According to optB88-vdW, rock-salt InN in Fm-3m, No. 225 (+6.75% shear deformation between [110] and [001]) has a calculated band gap of 0.00 eV. As measured, unstrained InN (phase not stated) has a band gap of 0.7 eV (approximate, revised value).